Simulation summary

Formula; Symmetry; System; Theory; Result
GaAlSSe2; Cc; -; PET-OMAD-S (machine-learned potential); "isotropic shear modulus μ (Hill approximation) 20.22 GPa; VRH-averaged elastic modulus E 49.48 GPa; VRH Poisson's ratio 0.223; longitudinal acoustic velocity (polycrystalline average) 3.742 km/s; aggregate shear-wave velocity V_S 2.233 km/s; Debye temperature from elastic wave velocities 257.0 K"
(1 0 0)-oriented VPt2Pd6 surface; Fmmm, No. 69; slab thickness = 5.8 Å; MS-PBEl; workfunction 4.8 eV
Ga3AlPSb3; Amm2, No. 38; antimony-site selenium (Se_Sb) (next to 4 Ga), substitution level 1/12; HSE; "calculated widest band gap in the vicinity of the Fermi level 0.532 eV; calculated E_gap (HOMO-LUMO) 0.000 eV"
ScHf3Pt2; Pmc21, No. 26; -; MS0; mean density of states in a window of roughly ±0.4 eV centred on E_F 0.584 states/eV per atom